| compound | symmetry | case | theory | local magnetic moment on the Cr atom in charge state -1, within its PAW sphere [μ_B] | local magnetic moment on the Cr atom in charge state -2, within its PAW sphere [μ_B] |
|---|---|---|---|---|---|
| Al1 In1 P2 | P-4m2 | chromium substitutional on aluminum (Cr_Al) | r²SCAN | 3.21 | 3.48 |